Computed values

Au7AgPdSn3 (space group Imm2) | PET-OMat-S (machine-learned potential) | volume 19 Å³/atom
Ge₆Si₅C₃ (space group Cm), +2% [001] uniaxial strain | SevenNet-0 (machine-learned potential) (remark: doubtful: it relaxed to a cell whose proportions differ from the given one's by over 8%) | volume 17 Å³/atom
CdHg₃Zn₃Te₇ (space group R3m) | LDA+U | volume 31 Å³/atom
Fe2Ni4SeS3 (space group Cm) | r²SCAN+rVV10 | volume 12 Å³/atom